Formula; Symmetry; System; Functional; Result
wurtzite-derived zinc silicon nitride; -; (100) slab; r²SCAN; valence band maximum below the vacuum level 5.64 eV
Hf3InO; Cmcm; (023) surface; r²SCAN; work function 3.82 eV
BaMg2Sb2; P-3m1; -; HSE06; calculated smallest direct band-gap energy Eg,dir 2.14 eV
HfPtGe; Pnma; -; r²SCAN; "ρ 14.71 g/cm³; formation energy ΔEcp relative to the most competing phases 108 meV/atom; cohesive energy per atom 6.27 eV atom⁻¹; electronic DOS g(EF) 0.05 per eV per atom"